Calculated properties

gas-phase dissociative ionization e⁻ + Zr(NCO)(NMe2)3 → Zr(NCO)(NMe2)2⁺ + NMe2 + 2 e⁻ by B2GP-PLYP-D3(BJ)//ωB97X-D3(BJ) (remark: not checked against measurements) => thermochemical threshold at 0 K 9.77 eV
bare Cu(111) slab, C atom (bonded to 3 H and As; one of 3 alike) of intact adsorbed AsMe3, 1.14 nm⁻² coverage by r2SCAN ΔSCF on r2SCAN+rVV10 geometries (remark: its lab check passed, but had no case like this; the hole is probably overscreened in this small cell) => C 1s BE (vs. E_F, one-point calibration to experiment) 284.74 eV
Si–Si bond cleavage in the silicon cluster model SiH3-SiH3 by OH⁻ in aqueous solution, 1 further explicit water, etchant at 1 mol/L, associative path by ωB97M-V/SMD//B3LYP-D4 (remark: this method missed its lab check; the change with temperature is unreliable; with so few waters the barrier may be far off) => activation free energy at 80 °C (largest rise from the reactants or any earlier minimum) 42.7 kJ mol⁻¹, log10 of the reaction rate per bond in 1/s from the Eyring equation at 80 °C with 1 M etchant 6.5
non-crystalline In–Ga–Zn oxide with [In]:[Ga]:[Zn] = 1:2:1, O atom (bonded to 2 Ga and 2 Zn; 3.65 Å from the defect) at an O vacancy holding one H (charge +1; as H on metal; the missing O was bonded to 1 In, 1 Ga and 1 Zn; nearest metals Ga at 1.8 Å, Zn at 2.3 Å, In at 2.6 Å, Ga at 3.2 Å and Zn at 3.3 Å) by LAK on r2SCAN geometries (remark: such values missed their lab check; a learned potential made the glass) => ¹⁷O quadrupolar coupling constant C_Q -1.99 MHz
wurtzite AlN (No. 186), Ge–N complex (Ge_Al–N_i), charge +1, spin 1/2, about Cs symmetry, nucleus: N with 4 Al at 1.85 to 1.91 Å, 3.64 Å from the atom with the most spin, mean of 2 alike by PBEsol on HSE06 geometries => isotropic hyperfine parameter A_iso of ¹⁴N 3.50 MHz, dipolar hyperfine coupling T of ¹⁴N (A∥ = A_iso + 2T) 1.95 MHz, ¹⁴N quadrupole coupling constant e²qQ/h -0.52 MHz, N↑ − N↓ in the atom's Voronoi cell 0.036 electrons
monoclinic HfO2, Ba–vacancy complex (Ba_Hf–Va_O), at the O site with 3 Hf neighbors (average distance 2.08 Å), spin moment 0 μB in the -2 charge state and 1 μB in the -3 charge state by HSE06 (remark: such barriers missed their lab check, and real ones can be far lower) => electron capture barrier E_b (classical, CCD, initial charge state q = -2) 0.15 eV
a-SiO2 (1 OH per 6 Si, Si36O75H6 supercell), reaction Si-OH + CH3OH → Si-OCH3 + H2O of one molecule with one Si-OH bond, bond with the minimum transition-state energy among those sampled by r2SCAN on r2SCAN+rVV10 geometries (remark: barely checked against measurements; the glass is a bond-switching model; probably about 0.2 eV too low, to judge by coupled cluster on molecules) => activation energy E_a from the lowest-energy pre-reaction state at the bond 0.92 eV
gas-phase oxidative-addition intermediate (reactants PtCl2(CO) + GeH4, product PtH(GeH3)Cl2(CO)), total spin 0, having both the existing and the new bonds by PBE0-D3(BJ)//ωB97X-D3(BJ) (remark: not checked against measurements) => relative enthalpy at 298 K (vs. separated reactants) -93.7 kJ mol⁻¹
clean InP(110) slab, reaction H2O(g) → OH* + H* (dissociative adsorption; OH goes to the In atom and H to the P atom) at two bonded surface atoms (bare In and bare P), lateral cell size 1.47 nm² by transition-state theory on RPBE//r2SCAN+rVV10 (remark: r2SCAN+rVV10 missed its lab check on barriers) => log10 of the pseudo-first-order rate constant (s⁻¹) for reaction of a free site with the gas at 1 Torr and 400 °C -4.1, log10 of the pseudo-first-order rate constant (s⁻¹) for reaction of a free site with the gas at 1 Torr and 550 °C -2.9, log10 of the pseudo-first-order rate constant (s⁻¹) for reaction of a free site with the gas at 1 Torr and 700 °C -2.0, log10(k/s⁻¹) from the adsorbed state at 400 °C 3.0, log10(k/s⁻¹) from the adsorbed state at 550 °C 4.8, log10(k/s⁻¹) from the adsorbed state at 700 °C 6.0
Zn6 cluster on Ir(111), lowest-energy structure found, unreacted with the surface by RPBE (remark: the same calculation in r2SCAN+rVV10 missed its lab check; a larger cell may hold a lower, longer shape) => dissociation energy into adsorbed 4-atom and 2-atom clusters 0.44 eV
bare Pd(111) slab, C atom (bonded to 3 F and C; one of 2 alike) of intact adsorbed hexafluoroacetylacetone (enol), 0.95 nm⁻² coverage by r2SCAN+rVV10 => d_min(C–F) 1.34 angstrom, maximum bond distance r_max(C–F) 1.35 angstrom, r(C-C) 1.53 angstrom, height above the topmost non-hydrogen atom of the adsorbate-free surface 3.0 angstrom
initially bare cubic TaN(100), after adsorbing 7.8 F per nm², removal of one surface atom as TaF(g), 0.77 nm² cell by rev-vdW-DF2//r2SCAN+rVV10 (remark: not checked against measurements; an upper bound; r2SCAN+rVV10's magnetism here may be an artefact; the starting surface has a lower form) => removal energy at the easiest site found, with any ligands taken from the surface 7.76 eV
a-GaZnO (Ga:Zn = 1:5), Ga atom (with a share of the trapped electrons; neighbours O at 1.85, 1.86 and 1.95 Å; nearest metal Zn at 2.45 Å; 1.65 Å from the defect) at an O vacancy (charge 0; the missing O was bonded to 1 Ga and 2 Zn; nearest metals Zn at 1.6 Å, Zn at 1.6 Å, Ga at 1.6 Å, Zn at 3.2 Å and Zn at 3.4 Å) by r2SCAN (remark: a learned potential made the glass) => increase in s-electron count within the atomic sphere relative to the same atom without the defect 0.08
Ge at the Σ13 (31-40)[0001] STGB in hcp Ru, substitutional at the most compressed Ru site, one solute per 0.83 nm² by r2SCAN (remark: this method missed its lab check) => energy change on moving the solute from a substitutional site in bulk Ru to the segregation site -0.79 eV
rutile TiO2 with 4 interstitial H and 1 Ti vacancy in 16 formula units, lowest in energy of the arrangements tried, cell shape and volume relaxed, space group P1 by PBEsol (remark: not checked against measurements; the rutile cell can't hold a distortion that may lower it) => lowest optical phonon frequency ω(Γ) for the 51-atom cell with no LO-TO correction 50 cm^-1, maximum optical phonon frequency at Γ (51-atom cell, LO–TO splitting neglected) 3412 cm^-1
titanium silicide TiSi (No. 62), Sb substitutional on Si, chemical-potential range limited by precipitation of the pure elements or by vacancies forming spontaneously, without other compounds as competing phases by r2SCAN (remark: not checked against measurements) => heat of solution of bulk antimony at the Ti-rich limit 0.35 eV, heat of solution of bulk antimony at the Si-rich limit 1.96 eV
OH/H-terminated Si(100)-(2×1) (one of each per dimer, all OH on the same side of the dimer row), reaction O-H* + O-Sn(NMe2)3* → (O)2Sn(NMe2)2* + HNMe2 (later ligand exchange; following O-H* + Sn(NMe2)4 → O-Sn(NMe2)3* + HNMe2; the grafted Sn is bonded to one O of the surface), lateral cell size 1.18 nm² by transition-state theory on rev-vdW-DF2//r2SCAN+rVV10 (remark: r2SCAN+rVV10 missed its lab check on barriers; may be largely strain) => barrier-crossing rate constant at 100 °C expressed as log10(k/s⁻¹) 8.3, barrier-crossing rate constant at 200 °C expressed as log10(k/s⁻¹) 9.1, barrier-crossing rate constant at 300 °C expressed as log10(k/s⁻¹) 9.7, barrier-crossing rate constant at 400 °C expressed as log10(k/s⁻¹) 10.1
LaCl3(10-10), reaction La* + Cl* + CF3COOH(g) → La(CF3COO)* + HCl(g) at a top La atom (originally bonded to 8 Cl), A = 1.96 nm² per surface cell by ωB97M-V//r2SCAN+rVV10 (remark: not checked against measurements) => ΔE_uptake of the ligand -0.39 eV
tetragonal ZrO2 (P42/nmc) doped with nitrogen on 3.12% of the anion sites, charge-balanced by oxygen vacancies on 1.56% of the O sites, lattice-matched to the (111) plane of the polar phase at 0% biaxial strain, in its own lowest-energy orientation, Zr32O61N2 supercell by HSE06 on r2SCAN+rVV10 geometries (remark: the same calculation in r2SCAN+rVV10 missed its lab check) => ΔE relative to the polar Pca2_1 film 18.2 meV per formula unit
zinc-blende GaAs, Sn substitutional on As, overall spin moment 1 μB when the defect charge is 0, 0 μB when it is -1 by r2SCAN (remark: depends on the cell's size; this method missed its lab check) => transition level ε(0/−) measured from the VBM 0.14 eV, transition level ε(0/−) measured down from the CBM 0.82 eV [experiment: GaAs (F-43m): defect level above the valence band 171 meV (for Sn, acceptor); GaAs (zincblende, F-43m): defect level above the valence band 0.17 eV (for Sn, acceptor)]
H-decorated N dangling bond with two Si neighbours near the interface of Si3N4 on the polar surfaces of GaN, 3.3 Å inside the a-Si3N4 layer, measured from interface 1 with the Ga-face (0001) of GaN by r2SCAN (remark: one site in one model; the defect moves or rebonds away from this site; a lower structure may be missing; not checked against measurements) => energy gain on capture of a neutral H atom from vacuum (Fermi level at the centre of the GaN gap, positive if exothermic) 4.60 eV, hydrogen binding energy referenced to the isolated atom in the n-type limit (Fermi energy at the CBM of GaN, positive if favorable) 3.42 eV
Al7BN8 (No. 8), Si substitutional on N, ordered alloy, substitution at a 2a site surrounded by 1 boron and 3 aluminum atoms on average 1.83 Å away, atoms exchanged with the pure elemental phases by rev-vdW-DF2 with HSE06 band edges (remark: not checked against measurements) => midgap formation energy 8.07 eV, preferred defect charge q with the electron chemical potential at mid-gap 0.00 e
Si3N4/Al0.25Ga0.75N (polar faces), Al atom (bonded to 4 N at 1.80 to 2.00 Å; 1.8 Å from the defect's centre; 1.3 Å into the Al0.25Ga0.75N from the interface at the N face (000-1) of Al0.25Ga0.75N) at an N dangling bond (backed by two Al and one Ga) (charge -1; 0.9 Å into the Al0.25Ga0.75N from the interface at the N face (000-1) of Al0.25Ga0.75N) in a stack by PBEsol ΔSCF on HSE06 geometries (remark: atoms' shifts narrowly missed their lab check; one small model of the interface; the frozen core made Al's shifts 12% off in test molecules) => Al 2p core-level shift relative to the mean binding energy inside defect-free Al0.25Ga0.75N -0.37 eV, initial-state contribution to the Al 2p core-level shift relative to the mean line position inside defect-free Al0.25Ga0.75N -0.39 eV, Al 2p core-level shift due to final-state screening, measured from the interior average of the Al0.25Ga0.75N with the defect absent 0.02 eV
aluminum phosphide AlP (No. 216), (100) facet, slab: 19.2 Å, cut: stepped, 2D cell: 5.47 Å × 5.47 Å by r2SCAN (remark: may depend on the slab's thickness; may be a surface state) => ionization energy from the highest occupied level 5.76 eV
polar orthorhombic ZrO2 doped with 3.12% Mg (cation-site basis) with both compensating (1.56%) and uncompensated (1.56%) vacancies on the O sites, fully relaxed, one Zr31MgO62 SQS, uniform switching through the tetragonal P4_2/nmc structure by LDA (remark: the same calculation in r2SCAN+rVV10 missed its lab check; real films switch at far lower fields) => E_c,int from the path's maximum slope, forward direction 8.8 MV/cm, intrinsic coercive field for backward switching, from the steepest slope of the energy path 7.5 MV/cm
molybdenum silicide MoSi2 (No. 139), Cr substitutional on Mo, chemical-potential range limited by precipitation of the pure elements or by vacancies forming spontaneously, without other compounds as competing phases by PBEsol on r2SCAN geometries (remark: not checked against measurements; may not be converged with the cell's size) => heat of solution of bulk chromium at the Mo-rich limit 0.63 eV, heat of solution of bulk chromium at the Si-rich limit -1.18 eV
cubic SrTiO3 (Pm-3m), Ir on Ti's site by r2SCAN with HSE06 band edges (remark: a charge may not be stable; such peaks were too low in GaN) => emission peak energy for radiative electron capture in charge state +2 1.04 eV
CdF2(111), ligand transfer F* + AlCl(CH3)2 → Cl* + AlF(CH3)2, which hands Cl to a top Cd atom (originally bonded to 7 F), A = 1.50 nm² per surface cell by ωB97M-V//r2SCAN+rVV10 (remark: not checked against measurements) => adsorption energy of the reactant in the initial state, negative when bound -1.96 eV, ΔE_r from isolated reactants to desorbed products -0.98 eV
Li/Al co-substituted ZnO in the layered hexagonal phase, kept flat, with cation-site fractions of 16.7% and 16.7%, respectively, zero stress, one Zn32Li8Al8O48 special quasirandom structure (SQS) by PBEsol (remark: the same calculation in HSE06 missed its lab check) => calculated band gap (counting any defect levels) 0.97 eV
gas-phase dissociative ionization e⁻ + TeCl(OtBu) → TeCl + OtBu⁺ (rearranged) + 2 e⁻ by PBE0-D3(BJ)//ωB97X-D3(BJ) (remark: not checked against measurements) => thermochemical threshold at 0 K 8.12 eV
C diffusion along the Σ7 (321)[-111] symmetric tilt grain boundary in bcc Mo by r2SCAN (remark: this method missed its lab check) => E_seg relative to the most stable bulk Mo site (negative = bound) -1.84 eV
Al2O3 on the As-terminated (001) face of GaAs, As atom (bonded to 1 As at 2.51 Å and 2 Ga at 2.52 to 2.56 Å; 0.0 Å from the defect's centre; 0.8 Å into the GaAs from the interface) at an As dangling bond (backed by two Ga) (charge +1; 0.8 Å into the GaAs from the interface) in a stack by HSE06 (remark: one small model of the interface) => net charge on As from ground-state IAO population analysis -0.11 e